Calculated properties

* Ba3Fe2SnO9 in P-3m1, trigonal: r2SCAN+U per-atom electron population of the occupied Ba(5p) states 5.9, mean energy of the filled barium 5p states measured from the Fermi level -9.98 eV, per-atom electron population of the occupied Fe(3d) states 5.6, mean energy of the filled iron 3d states measured from the Fermi level -5.69 eV, per-atom electron population of the occupied Sn(5s) states 0.6, mean energy of the filled tin 5s states measured from the Fermi level -6.81 eV
* Pb2InTaO6 in C2/m: r2SCAN per-atom electron population of the occupied Pb(6s) states 1.9, occupied Pb 6s band center relative to the valence band maximum -5.59 eV, per-atom electron population of the occupied Pb(6p) states 0.8, occupied Pb 6p band center relative to the valence band maximum -3.16 eV, per-atom electron population of the occupied In(5s) states 0.5, occupied In 5s band center relative to the valence band maximum -5.75 eV
* Hf2GeP in P63/mmc: r2SCAN per-atom electron population of the occupied P(3p) states 3.8, mean energy of the filled phosphorus 3p states measured from the Fermi level -4.21 eV
* MnAs3O9 in C2221, orthorhombic: r2SCAN+U per-atom electron population of the occupied Mn(3d) states 4.8, occupied Mn 3d band center relative to the valence band maximum -3.54 eV, per-atom electron population of the occupied As(4s) states 0.5, occupied As 4s band center relative to the valence band maximum -9.46 eV, per-atom electron population of the occupied As(4p) states 1.2, occupied As 4p band center relative to the valence band maximum -5.51 eV
* Li2Sr2Ge3 in Cmcm, orthorhombic: r2SCAN per-atom electron population of the occupied Ge(4s) states 1.6, mean energy of the filled germanium 4s states measured from the Fermi level -7.78 eV, per-atom electron population of the occupied Ge(4p) states 3.6, mean energy of the filled germanium 4p states measured from the Fermi level -1.58 eV
* C14H16N2OS in P21, monoclinic: r2SCAN+rVV10 per-atom electron population of the occupied C(2p) states 2.9, occupied C 2p band center relative to the valence band maximum -4.57 eV, per-atom electron population of the occupied H(1s) states 0.7, occupied H 1s band center relative to the valence band maximum -5.24 eV, per-atom electron population of the occupied O(2p) states 4.2, occupied O 2p band center relative to the valence band maximum -4.59 eV
* TlAg2TeBr8 in P2/m, monoclinic: r2SCAN+rVV10 per-atom electron population of the occupied Tl(6s) states 1.7, mean energy of the filled thallium 6s states measured from the Fermi level -4.65 eV, per-atom electron population of the occupied Tl(6p) states 1.1, per-atom electron population of the occupied Ag(4d) states 9.9, mean energy of the filled silver 4d states measured from the Fermi level -2.97 eV, per-atom electron population of the occupied Te(5s) states 2.0
* C3H5N7O2 in Cc, monoclinic: r2SCAN+rVV10 per-atom electron population of the occupied N(2p) states 3.3, occupied N 2p band center relative to the valence band maximum -4.96 eV